Simulation summary

Q: What does DFT (PBEsol) give for gamma-TiCu (-1% biaxial strain in the (100) plane)?
A: The total DOS at the Fermi energy is 0.610 states/eV per atom, the Fermi-surface average of v$_{F}$ is 3.883 10⁵ m/s, the elastic strain energy is 1.755 meV atom⁻¹ and the mean in-plane stress σ$_{∥}$ (positive = tensile) is -1.767 GPa.

Task: estimate the DFT (PBE) result for Ti2AgCu (P4mm).
Answer: total DOS at the Fermi energy 0.615 states/eV per atom, Fermi-surface average of v$_{F}$ 3.761 10⁵ m/s, polycrystalline shear modulus in the Voigt-Reuss-Hill approximation 54.59 GPa, Hill-averaged Young's modulus 142.6 GPa, elastic stiffness constant C$_{11}$ 167.4 GPa and elastic stiffness constant C$_{12}$ 97.79 GPa